Simulation summary

| crystal | space group | method | remark | result |
|---|---|---|---|---|
| Sc3Ga | Immm | r2SCAN | - | Sc 3d partial density of states at the Fermi level per eV per Sc atom 0.93; Ga 4s partial density of states at the Fermi level per eV per Ga atom 0.005; Ga 4p partial density of states at the Fermi level per eV per Ga atom 0.29 |
| Cu3SeS2 | Cmcm | r2SCAN | - | interband part of Im ε(ω) at a photon energy of 3 eV 4.6; interband part of Im ε(ω) at a photon energy of 5 eV 8.1 |
| PuP2H8Cl6 | Fm-3m | r2SCAN+rVV10 | - | centroid of the occupied H 1s PDOS (E_VBM = 0) -6.06 eV; 3p-projected electron count per Cl site in the occupied bands 5.4; centroid of the occupied Cl 3p PDOS (E_VBM = 0) -2.30 eV |
| NaCaMnO4 | Cmcm | r2SCAN+U | - | a-axis hole mass mh,a 4.2 m0; hole effective mass along b 19 m0 |
| Ba2Pt4Sn3Ge | P-4m2 | r2SCAN | - | principal EFG component Vzz at the Ba site 0.74 ×10²¹ V/m²; asymmetry parameter of the electric field gradient at Ba 0.76; abs(CQ) for Ba 4.21 MHz; highest nuclear quadrupole resonance frequency of barium 2.30 MHz; principal EFG component Vzz at the Ge site -6.92 ×10²¹ V/m²; asymmetry parameter of the electric field gradient at Ge 0.00 |
| Mg8Rh4B | Fd-3m | r2SCAN | - | shear modulus G 30.7 GPa; Young's modulus 81.9 GPa; ν 0.33; mass per unit volume 4.57 g/cm^3; inverse volume compressibility 82.6 GPa; universal anisotropy factor AU 0.01 |
| Y3MgCu8 | R3m | r2SCAN | - | CIELAB lightness L* 80; CIELAB a* 2; b* coordinate in CIELAB colour space 8; C* (CIELAB color) 8 |
| Zr6Co5Ru | Cmmm | r2SCAN | - | m(Ru) 0.26 μB |
| Tl2ScInBr6 | R-3 | r2SCAN+rVV10 | - | ab-plane effective electron mass 1.2 m0; electron effective mass along the c axis 0.79 m0 |
| BaAg2SnGe | I4mm | r2SCAN | - | interband part of Im ε(ω) at a photon energy of 0.5 eV 19; interband part of Im ε(ω) at a photon energy of 0.75 eV 12; interband part of Im ε(ω) at a photon energy of 1 eV 11; interband part of Im ε(ω) at a photon energy of 1.25 eV 8.8; interband part of Im ε(ω) at a photon energy of 1.5 eV 7.8; interband part of Im ε(ω) at a photon energy of 2 eV 12 |
| Sc4MnZn3 | P4/mmm | r2SCAN | - | net spin moment 0.36 μB/atom |
| KNpGeBr6 | P-31c | r2SCAN+rVV10 | - | shortest Ge–Br distance 2.81 angstrom; shortest Np–Br distance 2.89 angstrom; shortest K–Br distance 3.23 angstrom |
| La4Al6O15 | C2/c | r2SCAN | - | shortest Al–O distance 1.74 angstrom; shortest La–O distance 2.34 angstrom |
| NaCaDyF6 | P3 | r2SCAN shifted to the HSE06 gap | 4f levels left out | threshold energy for direct absorption of 1 per micrometer 9.96 eV; calculated absorption onset relative to the band gap 0.04 eV; threshold energy for direct absorption of 10 per micrometer 10.51 eV; 589 nm absorption coefficient due to k-conserving transitions 0.00 per μm; ideal solar cell efficiency η (thickness L = 0.5 μm, direct absorption) 0.0 % |
| Sc5ZrN4 | C2/m | r2SCAN | - | Sc 3d partial density of states at the Fermi level per eV per Sc atom 0.46; Zr 4d partial density of states at the Fermi level per eV per Zr atom 0.47; N 2p partial density of states at the Fermi level per eV per N atom 0.048 |
| RbTl2ScBr6 | R-3 | r2SCAN+rVV10 | - | 4p-projected electron count per Rb site in the occupied bands 6.0; centroid of the occupied Rb 4p PDOS (E_VBM = 0) -9.37 eV; 6s-projected electron count per Tl site in the occupied bands 2.0; centroid of the occupied Tl 6s PDOS (E_VBM = 0) -3.32 eV; 6p-projected electron count per Tl site in the occupied bands 0.8; 3d-projected electron count per Sc site in the occupied bands 1.5 |
| Sr4Hf3TiO12 | P-1 | r2SCAN | - | calculated band gap including spin-orbit coupling 3.18 eV |
| Mg2Pd4AuSb | R-3m | r2SCAN | - | product of resistivity and electron mean free path along the least favourable axis 17.4 ×10⁻¹⁶ Ω m² |
| K2CuCl2F2 | Cmce | r2SCAN | - | energy above the hull (EAH) 0.0 meV per atom; E_coh per atom 3.54 eV/atom; mass per unit volume 2.96 g/cm^3 |
| Ra2N2I | C2/c | r2SCAN+rVV10 | - | volume per atom 28.9 Å³ per atom |
| PdCrSe4 | C2/m | HSE06 | - | calculated energy gap 0.00 eV |
| VSbO4 | I41md | r2SCAN | - | 3d-projected electron count per V site in the occupied bands 3.1; centroid of the occupied V 3d PDOS (E_VBM = 0) -2.53 eV; 5s-projected electron count per Sb site in the occupied bands 0.7; centroid of the occupied Sb 5s PDOS (E_VBM = 0) -10.46 eV; 5p-projected electron count per Sb site in the occupied bands 1.0; centroid of the occupied Sb 5p PDOS (E_VBM = 0) -7.30 eV |
| BiTa(P2O7)2 | P21/c | r2SCAN | - | me* 1.30 m0 |
| Ca2CuZn3 | Fmmm | r2SCAN | - | λ at the reflectance dip 610 nm; reflectance at the dip minimum 67 % |
| Ti3MoIr2 | Cmmm | r2SCAN | - | Ti 3d partial density of states at the Fermi level per eV per Ti atom 0.33; Mo 4d partial density of states at the Fermi level per eV per Mo atom 0.30; Ir 5d partial density of states at the Fermi level per eV per Ir atom 0.28 |
| mertieite-II (Pd8Sb3) | - | r2SCAN | - | ε′(633 nm) -5.8; imaginary part of the dielectric function at 633 nm 18 |
| Ca3NiAg | P21/m | r2SCAN | - | electronic DOS at the Fermi energy 0.60 per eV per atom |
| HfPd8Sb2 | Immm | r2SCAN | - | average Hf Bader charge 1.86 e; average Pd Bader charge -0.37 e; average Sb Bader charge 0.55 e |
| NaHoP4O12 | P21/c | r2SCAN shifted to the HSE06 gap | 4f levels left out | threshold energy for direct absorption of 1 per micrometer 8.29 eV; calculated absorption onset relative to the band gap 0.59 eV; threshold energy for direct absorption of 10 per micrometer 8.84 eV; 589 nm absorption coefficient due to k-conserving transitions 0.00 per μm; ideal solar cell efficiency η (thickness L = 0.5 μm, direct absorption) 0.0 % |
| K2BeSnF6 | P1 | r2SCAN with spin–orbit coupling | - | spin splitting of the valence band 0.00 meV; spin-splitting coefficient αVB 0.06 eV Å; spin-splitting energy ΔE (CB) 14 meV; spin-splitting parameter α of the conduction band 0.23 eV Å |
| Ir3PtB3 | R-3 | r2SCAN | - | 5d-projected electron count per Ir site in the occupied bands 7.8; iridium 5d band centre (filled states only, Fermi level at zero) -3.81 eV; 5d-projected electron count per Pt site in the occupied bands 8.7; platinum 5d band centre (filled states only, Fermi level at zero) -4.29 eV; 2p-projected electron count per B site in the occupied bands 2.4; boron 2p band centre (filled states only, Fermi level at zero) -5.15 eV |
| Cs2NaAlAs2 | Ibam | r2SCAN+rVV10 shifted to the HSE06 gap | - | calculated absorption onset relative to the band gap 0.31 eV; threshold energy for direct absorption of 10 per micrometer 2.76 eV; 589 nm absorption coefficient due to k-conserving transitions 0.00 per μm; ideal solar cell efficiency η (thickness L = 0.5 μm, direct absorption) 13.0 % |